Calculated properties

compound & space group & system & functional & remark & result \\
\hline
Al$_3$As$_2$P & No. 156 & - & optB88-vdW & - & theoretical bandgap 1.59 eV \\
AgFO$_3$S & No. 12 & - & LDA & doubtful: it includes the strain energy of another functional's geometry & formation energy from the elements -1.31 eV/atom \\
CCa$_4$I$_2$Te & No. 12 & - & PBE & - & m$_e$* 0.49 m₀ \\
B1 MgS & - & (110) facet, slab thickness = 11.0 Å & PBEsol & - & E$_{vac}$ − E$_{VBM}$ 5.12 eV \\
CuAu-ordered Ga$_{0.5}$Al$_{0.5}$As & No. 115 & - & PET-OMat-S (machine-learned potential) & - & V/N 23.7 A^3/atom \\
C$_2$Hf$_3$N$_2$Ti & No. 99 & Cl-for-N substitution (next to 2 Hf and 4 Ti), 1 of 8 replaced & r2SCAN & - & substitution energy 2.58 eV \\
GeP$_3$ & No. 166 & neutral Ge vacancy, 32-atom supercell, Ge-rich conditions & BLYP & doubtful: it includes the strain energy of another functional's geometry & defect formation energy 0.23 eV \\
B2 BeCo & - & (110) facet, slab thickness = 7.3 Å & PBE & - & net spin moment 0.35 μB/atom \\
Sb$_2$Se$_3$ & No. 62 & - & r2SCAN+D3(BJ) & - & hole effective mass (harmonic mean over directions) 0.425 m₀ \\
HfTiSi2 & P21/m & (010) surface, 5.5 Å film & r2SCAN & - & density of states within about 0.2 eV of the Fermi energy 0.411 states/eV per atom \\
palladium nickel silicide PdNiSi & No. 157 & Ge-for-Si substitution (next to 6 Ni and 3 Pd), 1 of 9 replaced & PBEsol & - & density of states within about 0.4 eV of the Fermi energy 0.279 states/eV per atom \\
potassium molybdenum telluride KMo$_3$Te$_3$ & No. 176 & (0001) facet, slab thickness = 6.8 Å & PBE & - & theoretical bandgap 0.00 eV \\
CHf$_2$N$_3$Ti$_2$ & No. 166 & neutral Ti-on-Hf antisite, 32 atoms per supercell, pure elements as reference & MACE-MPA-0 (machine-learned potential) & - & defect formation energy 0.09 eV \\
indium gallium aluminum arsenide InGa$_2$Al$_2$As$_5$ & No. 8 & (010) facet, slab thickness = 8.2 Å & PBE & - & CBM depth below vacuum 3.97 eV \\
ordered Si$_{0.5}$Sn$_{0.5}$ & No. 156 & neutral Sn vacancy (site 1 of 3), 24-atom supercell, Si-rich conditions & PBE & doubtful: it includes the strain energy of another functional's geometry & defect formation energy 1.80 eV \\
magnesium lead tin sulfide MgPb$_4$SnS$_6$ & No. 10 & (110) facet, slab thickness = 3.6 Å & SevenNet-l3i5 (machine-learned potential) & - & E$_{surf}$ 0.39 J/m^2 \\